First-principles data

K2SrCu(NO2)6 (010) surface in Fmmm, 2 O termination above SrCuN4O4, from the bulk band edges
functional: DFT (r2SCAN)
electron affinity (EA): 4.62 eV